Task: estimate the PBEsol+U result for TmZnSn2 (P4/nmm).
Answer: density of states within about 0.2 eV of the Fermi level 0.447 states/eV per atom, spin polarisation near the Fermi level -5.30 % and largest spin moment on one atom 1.056 μB

Q: What does HSE06 give for a (100)-oriented SrZnIn2Sn surface (I4mm) (4.7 Å film) (remark: doubtful)?
A: The density of states within about 0.2 eV of the Fermi level is 0.494 states/eV per atom.

Task: estimate the PBEsol result for a (110)-oriented Sr3MgIn2 surface (P4/mmm) (11.5 Å film) (remark: doubtful).
Answer: density of states within about 0.2 eV of the Fermi level 0.784 states/eV per atom

Q: What does HSE06 give for a (001)-oriented MoAl surface (Fd-3m) (4.6 Å film)?
A: The density of states within about 0.2 eV of the Fermi level is 0.738 states/eV per atom.